First-principles data

We ran DFT-LDA on MoCr4In (F-43m) and found that its density of states within about 0.2 eV of the Fermi level is 0.727 states/eV per atom. When orthorhombic Ta3Ru3Pd2 (Pmmm) (under biaxial strain of -2.25% in the (100) plane, other dimensions fixed) is calculated with WC, the density of states within about 0.2 eV of the Fermi level is 0.710 states/eV per atom. We ran MS-PBEl on Au6CdSb (Pmm2) and found that its formation energy is -0.06 eV/atom. When FeB-type MnB (Pnma) is calculated with optPBE-vdW, the magnetic moment is 0.87 μB/atom. As measured, MnB (Pnma) has a saturation moment per atom of 0.96 μB (0 K). When tetragonal ZnY2SiN4 (I-42m) is calculated with GW (G0W0@r2SCAN), the calculated smallest direct gap is 2.947 eV. When monoclinic Cu2HgGa2S5 (Cm) is calculated with MACE-MPA-0 (machine-learned potential), the volume is 20.7 Å³/atom. When orthorhombic Mn4PdPt (Amm2) (using the Mn4PdNi cell parameters) is calculated with TASK, the density of states within about 0.2 eV of the Fermi level is 0.782 states/eV per atom, the spin polarisation near the Fermi level is 18.08 % and the largest spin moment on one atom is 3.519 μB. When orthorhombic In2GaAlN4 (Amm2) (uniaxially strained by -0.5% along [100]) is calculated with r2SCAN meta-GGA, the onset of strong absorption (10 per μm) is 2.824 eV, the reflectance at 589 nm is 19.44 %, the refractive index at 589 nm is 2.539, the extinction coefficient at 589 nm is 0.287, the refractive index at 193 nm is 2.413 and the extinction coefficient at 193 nm is 1.212.